{"compound": "a-InGaZnO₄ cooled at a rate of 3 × 10¹² K/s", "system": "Zn atom (bonded to 3 O and 1 H; to 4 O without the defect; 2.04 Å from the defect) at interstitial H (charge -1; as H on metal; nearest metals Ga at 1.6 Å, Zn at 2.0 Å, Ga at 2.7 Å, Ga at 2.8 Å and Zn at 3.0 Å)", "method": "HSE06 on r2SCAN geometries", "remark": "such values missed their lab check; a learned potential made the glass; usually not the lowest form at this charge", "QCC C_Q for Zn-67 [MHz]": 38.6}
{"compound": "amorphous Ga-Zn oxide (Ga:Zn = 1:5)", "system": "Zn atom (bonded to 4 O; 2.96 Å from the defect) at interstitial H (charge -1; as a hydroxyl; nearest metals Zn at 2.5 Å, Zn at 2.6 Å, Zn at 2.7 Å, Zn at 3.0 Å and Zn at 3.0 Å)", "method": "HSE06 on r2SCAN geometries", "remark": "such values missed their lab check; a learned potential made the glass; it may ionize in a larger cell; metals trap two of the electrons, and in HSE06 such forms are almost never as stable as charge +1", "QCC C_Q for Zn-67 [MHz]": 28.0}
{"compound": "amorphous multicomponent oxide with In, Ga and Zn cations in a mole ratio of 3:1:2", "system": "Zn atom (bonded to 4 O; 2.29 Å from the defect) at an O vacancy holding one H (charge -1; as H on metal; the missing O was bonded to 3 In and 1 Zn; nearest metals In at 1.7 Å, In at 2.1 Å, In at 2.5 Å, In at 2.7 Å and Zn at 3.7 Å)", "method": "LAK on r2SCAN geometries", "remark": "such values missed their lab check; a learned potential made the glass; it may ionize in a larger cell; metals trap two of the electrons, and in HSE06 such forms are almost never as stable as charge +1", "QCC C_Q for Zn-67 [MHz]": -22.5}
{"compound": "amorphous multicomponent oxide with In, Ga and Zn cations in a mole ratio of 2:1:1", "system": "Zn atom (bonded to 5 O; to 4 O without the defect; 2.77 Å from the defect) at interstitial H (charge +1; as a hydroxyl; nearest metals Ga at 2.5 Å, In at 2.6 Å, In at 2.6 Å, Zn at 2.8 Å and In at 2.9 Å)", "method": "LAK on r2SCAN geometries", "remark": "such values missed their lab check; a learned potential made the glass", "QCC C_Q for Zn-67 [MHz]": -28.3}
{"compound": "amorphous In-Zn oxide (In:Zn = 1:2)", "system": "Zn atom (bonded to 4 O at 1.92 to 2.09 Å), defect-free, quenched sample 2", "method": "DFT (r2SCAN)", "remark": "such values missed their lab check; a learned potential made the glass", "QCC C_Q for Zn-67 [MHz]": 21.0, "η (EFG)": 0.15}
{"compound": "amorphous multicomponent oxide with In, Ga and Zn cations in a mole ratio of 1:1:4", "system": "Zn atom (bonded to 4 O; 3.83 Å from the defect) at an O vacancy (charge 0; the missing O was bonded to 1 Ga and 3 Zn; nearest metals Zn at 1.5 Å, Ga at 1.6 Å, Zn at 2.2 Å, Zn at 2.6 Å and Zn at 2.8 Å)", "method": "HSE06 on r2SCAN geometries", "remark": "such values missed their lab check; a learned potential made the glass; includes a lasting rearrangement of the glass", "QCC C_Q for Zn-67 [MHz]": 18.2}
{"compound": "amorphous multicomponent oxide with In, Ga and Zn cations in a mole ratio of 4:2:3", "system": "Zn atom (bonded to 4 O at 1.92 to 2.15 Å), defect-free quenched configuration #4", "method": "LAK on r2SCAN geometries", "remark": "such values missed their lab check; a learned potential made the glass", "QCC C_Q for Zn-67 [MHz]": -27.2}
{"compound": "amorphous multicomponent oxide with In, Ga and Zn cations in a mole ratio of 2:2:1", "system": "Zn atom (bonded to 4 O at 1.89 to 2.02 Å), defect-free quenched configuration #3", "method": "HSE06 on r2SCAN geometries", "remark": "such values missed their lab check; a learned potential made the glass", "QCC C_Q for Zn-67 [MHz]": -26.6}
{"compound": "amorphous oxide of In and Zn in the atomic ratio 1:1", "system": "Zn atom (bonded to 4 O and 1 H; to 4 O without the defect; 1.82 Å from the defect) at interstitial H (charge -1; as H on metal; nearest metals Zn at 1.6 Å, Zn at 1.8 Å, In at 2.6 Å, In at 2.8 Å and Zn at 3.2 Å)", "method": "HSE06 on r2SCAN geometries", "remark": "such values missed their lab check; a learned potential made the glass; usually not the lowest form at this charge; includes a lasting rearrangement of the glass; the sign means little, as η is near 1", "QCC C_Q for Zn-67 [MHz]": 14.5}
{"compound": "amorphous In-Zn oxide (In:Zn = 1:3)", "system": "Zn atom (bonded to 4 O; 3.02 Å from the defect) at an O vacancy (charge 0; the missing O was bonded to 1 In and 3 Zn; nearest metals Zn at 1.7 Å, In at 1.9 Å, Zn at 1.9 Å, Zn at 2.2 Å and Zn at 3.0 Å)", "method": "HSE06 on r2SCAN geometries", "remark": "such values missed their lab check; a learned potential made the glass; it may ionize in a larger cell", "QCC C_Q for Zn-67 [MHz]": 21.7}
{"compound": "amorphous In-Ga-Zn oxide (In:Ga:Zn = 1:1:2)", "system": "Zn atom (bonded to 4 O; 2.88 Å from the defect) at interstitial H (charge -1; as a hydroxyl; nearest metals Zn at 2.5 Å, In at 2.6 Å, Zn at 2.6 Å, Zn at 2.9 Å and Zn at 3.0 Å)", "method": "HSE06 on r2SCAN geometries", "remark": "such values missed their lab check; a learned potential made the glass; it may ionize in a larger cell; metals trap two of the electrons, and in HSE06 such forms are almost never as stable as charge +1; includes a lasting rearrangement of the glass", "QCC C_Q for Zn-67 [MHz]": -16.1}
{"compound": "amorphous multicomponent oxide with In, Ga and Zn cations in a mole ratio of 2:1:3", "system": "Zn atom (bonded to 4 O; 3.55 Å from the defect) at an O vacancy holding one H (charge -1; as H on metal; the missing O was bonded to 1 In and 2 Zn; nearest metals Zn at 1.9 Å, Zn at 2.2 Å, In at 2.4 Å, In at 2.8 Å and Zn at 3.1 Å)", "method": "LAK on r2SCAN geometries", "remark": "such values missed their lab check; a learned potential made the glass; it may ionize in a larger cell; metals trap two of the electrons, and in HSE06 such forms are almost never as stable as charge +1", "QCC C_Q for Zn-67 [MHz]": 23.4}
{"compound": "amorphous oxide of Ga and Zn in the atomic ratio 2:1", "system": "Zn atom (bonded to 4 O; 3.88 Å from the defect) at interstitial H (charge +1; as a hydroxyl; nearest metals Ga at 2.4 Å, Ga at 2.5 Å, Zn at 2.8 Å, Zn at 2.9 Å and Zn at 3.3 Å)", "method": "HSE06 on r2SCAN geometries", "remark": "such values missed their lab check; a learned potential made the glass; includes a lasting rearrangement of the glass; the sign means little, as η is near 1", "QCC C_Q for Zn-67 [MHz]": -29.5}
{"compound": "amorphous multicomponent oxide with In, Ga and Zn cations in a mole ratio of 1:3:6", "system": "Zn atom (bonded to 4 O; 3.79 Å from the defect) at an O vacancy holding one H (charge -1; as H on metal; the missing O was bonded to 1 In, 1 Ga and 2 Zn; nearest metals Ga at 1.9 Å, Zn at 2.0 Å, Zn at 2.3 Å, In at 2.9 Å and Zn at 3.5 Å)", "method": "DFT (r2SCAN)", "remark": "such values missed their lab check; a learned potential made the glass; it may ionize in a larger cell; metals trap two of the electrons, and in HSE06 such forms are almost never as stable as charge +1; the sign means little, as η is near 1", "QCC C_Q for Zn-67 [MHz]": -19.0, "η (EFG)": 0.95}
{"compound": "amorphous oxide of In and Zn in the atomic ratio 1:5", "system": "Zn atom (bonded to 4 O; to 5 O without the defect; 2.54 Å from the defect) at an O vacancy (charge +2; the missing O was bonded to 4 Zn; nearest metals Zn at 1.9 Å, Zn at 2.0 Å, Zn at 2.1 Å, Zn at 2.5 Å and Zn at 2.9 Å)", "method": "DFT (r2SCAN)", "remark": "such values missed their lab check; a learned potential made the glass", "QCC C_Q for Zn-67 [MHz]": -18.6, "η (EFG)": 0.55}
{"compound": "amorphous multicomponent oxide with In, Ga and Zn cations in a mole ratio of 5:1:3", "system": "Zn atom (bonded to 5 O; 3.84 Å from the defect) at an O vacancy (charge 0; the missing O was bonded to 3 In; nearest metals In at 2.0 Å, Zn at 2.2 Å, In at 2.4 Å, In at 2.5 Å and In at 2.9 Å)", "method": "HSE06 on r2SCAN geometries", "remark": "such values missed their lab check; a learned potential made the glass; the structure isn't a minimum in HSE06; it may ionize in a larger cell", "QCC C_Q for Zn-67 [MHz]": 14.5}
{"compound": "amorphous multicomponent oxide with In, Ga and Zn cations in a mole ratio of 5:1:6", "system": "Zn atom (bonded to 3 O at 1.89 to 1.92 Å), defect-free quenched configuration #1", "method": "HSE06 on r2SCAN geometries", "remark": "such values missed their lab check; a learned potential made the glass", "QCC C_Q for Zn-67 [MHz]": 50.9}
{"compound": "amorphous multicomponent oxide with In, Ga and Zn cations in a mole ratio of 2:1:2", "system": "Zn atom (bonded to 4 O; 3.96 Å from the defect) at an O vacancy (charge +2; the missing O was bonded to 2 In and 1 Zn; nearest metals In at 2.1 Å, In at 2.4 Å, Zn at 2.7 Å, Ga at 3.1 Å and Zn at 3.4 Å)", "method": "HSE06 on r2SCAN geometries", "remark": "such values missed their lab check; a learned potential made the glass", "QCC C_Q for Zn-67 [MHz]": -20.4}
{"compound": "amorphous oxide of Ga and Zn in the atomic ratio 1:1", "system": "Zn atom (bonded to 4 O; 3.82 Å from the defect) at an O vacancy holding one H (charge -1; as H on metal; the missing O was bonded to 2 Ga and 2 Zn; nearest metals Ga at 1.3 Å, Zn at 1.8 Å, Zn at 2.1 Å, Zn at 3.2 Å and Zn at 3.4 Å)", "method": "DFT (r2SCAN)", "remark": "such values missed their lab check; a learned potential made the glass; metals trap two of the electrons, and in HSE06 such forms are almost never as stable as charge +1; the sign means little, as η is near 1", "QCC C_Q for Zn-67 [MHz]": 11.0, "η (EFG)": 0.90}
{"compound": "amorphous multicomponent oxide with In, Ga and Zn cations in a mole ratio of 1:2:1", "system": "Zn atom (bonded to 4 O; 2.35 Å from the defect) at interstitial H (charge +1; as a hydroxyl; nearest metals Zn at 2.4 Å, Ga at 2.4 Å, In at 2.4 Å, Ga at 2.8 Å and In at 2.8 Å)", "method": "HSE06 on r2SCAN geometries", "remark": "such values missed their lab check; a learned potential made the glass", "QCC C_Q for Zn-67 [MHz]": -25.5}